Simulation summary

La2Ru2CGe2 (C2/m), S substituting for C, 1 in 4 / rev-vdW-DF2 (remark: doubtful: it includes the strain energy of another functional's geometry) / substitution energy -1.68 eV
PbHf3O7 (P21/m) / r2SCAN / hole mass (harmonic mean over directions) 2.165 m_e
Pd2GeSi (P4mm), Pt replacing Pd (Pt(Pd)) (10-fold site), 1 in 16 / optB86b-vdW / density of states within about 0.4 eV of the Fermi level 0.273 states/eV per atom
CaScHf2N4 (Imma), neutral missing N atom (v(N)) (next to 2 Ca, 3 Hf and 1 Sc), 32-atom cell, from the pure elements / PBEsol / formation energy 4.01 eV
DyVO4(110) surface (I4_1/amd), 5.0 Å film / HSEsol / largest spin moment on one atom 4.917 μB
CdHg2Zn2Te5 (I-4m2) / PET-OMAD-S (machine-learned potential) / volume 31.8 Å³/atom
Ir4SiGe (Pmn2_1) / r2SCAN+SOC (remark: doubtful: it includes the strain energy of another functional's geometry) / formation energy -0.25 eV/atom
tetragonal spinel ZnV2O4, Mg replacing Zn (Mg(Zn)), 1 in 4 / HSE06 (remark: not the ground state) / density of states within about 0.4 eV of the Fermi level 0.000 states/eV per atom / net spin moment of the cell 16 μB / largest spin moment on one atom 1.663 μB